First-principles data

crystal & system & theory & remark & result \\
\hline
isolated slab with 3 metal-atom layers built from bulk P21/c ZrO$_{2}$ in the (111) orientation & equilibrium in-plane lattice, per-area values based on the as-cut area, adsorbate-free & HSE06 on r²SCAN+rVV10 geometries & not checked against measurements; the k-mesh can miss a band edge & mean electron affinity χ of the two faces, referenced to the bulk conduction band minimum 2.71 eV \\
(100) slab in vacuum with 6 cation layers cleaved from bulk θ-Al$_{2}$O$_{3}$ (space group C2/m) & orientation referred to a 11.8 Å × 2.9 Å × 5.6 Å cell, in-plane strain ε$_{xx}$ = ε$_{yy}$ = -2%, uncovered faces & one-shot HSE06 on r²SCAN+rVV10 orbitals and geometries & not checked against measurements; the k-mesh can miss a band edge & mean electron affinity χ of the two faces, referenced to the bulk conduction band minimum 1.18 eV \\
slab model of the antipolar orthorhombic Pbca HfO$_{2}$ (100) surface (free-standing, 6 cation layers) & top and bottom surfaces each with 2 H$_{2}$O added per 26 Å², Miller indices of the 10.0 × 5.2 × 5.0 Å cell & HSE06 on r²SCAN+rVV10 geometries & not checked against measurements; sensitive to the arrangement of H; the k-mesh can miss a band edge & mean electron affinity χ of the two faces, referenced to the bulk conduction band minimum 2.09 eV \\
isolated slab with 8 metal-atom layers built from bulk P21/c Hf$_{0.5}$Zr$_{0.5}$O$_{2}$ in the (110) orientation & alternating Hf and Zr planes, +1.5% biaxial strain, clean surfaces & r²SCAN+rVV10 & not checked against measurements; the k-mesh can miss a band edge & χ (from bulk CBM, face with higher E$_{vac}$) 1.82 eV; E$_{vac}$ − E$_{CBM}$(bulk) at the face with the lower vacuum level 1.79 eV \\
free-standing (10-11) film of 6 cation layers cut from hexagonal (P-3m1) La2O3 & bare slab, Miller indices for a 3.9 × 3.9 × 6.1 Å cell & HSE06 on r²SCAN+rVV10 geometries & not checked against measurements; the k-mesh can miss a band edge & mean electron affinity χ of the two faces, referenced to the bulk conduction band minimum -2.58 eV \\
free-standing SnO$_{2}$(100) thin film (rutile, P42/mnm, 6 cation layers) & nothing adsorbed on either face & r²SCAN+rVV10 & not checked against measurements; the k-mesh can miss a band edge & mean electron affinity χ of the two faces, referenced to the bulk conduction band minimum 6.58 eV \\
a free-standing (001) film of 3 cation layers cut from brookite (Pbca) TiO2 & indexed on a 9.2 × 5.4 × 5.1 Å cell, bare & one-shot HSE06 on r²SCAN+rVV10 orbitals and geometries & not checked against measurements; it may have no barrier to the lower form; one-shot gaps come out too wide in this compound; only metastable; the k-mesh can miss a band edge & mean electron affinity χ of the two faces, referenced to the bulk conduction band minimum 3.90 eV \\
(100)-cut slab of B1-MgO (Fm-3m) with 8 cationic layers and vacuum on both sides & 2×2 surface unit cell, area 35 Å², H$_{2}$O adsorbed on both sides, 2 on each & one-shot HSE06 on r²SCAN+rVV10 orbitals and geometries & not checked against measurements; sensitive to the arrangement of H; the k-mesh can miss a band edge & mean electron affinity χ of the two faces, referenced to the bulk conduction band minimum -0.17 eV \\
substrate-free (100) film of beta-Ga$_{2}$O$_{3}$ (C2/m) made up of 6 cationic layers & indexed with a = 12.2 Å, b = 3.0 Å, c = 5.8 Å, (2×1) slab, each surface with 4 adsorbed HF per 35 Å² & one-shot HSE06 on r²SCAN+rVV10 orbitals and geometries & not checked against measurements; some molecules are loosely bound and turn easily; sensitive to the arrangement of H; the k-mesh can miss a band edge & mean electron affinity χ of the two faces, referenced to the bulk conduction band minimum 5.06 eV \\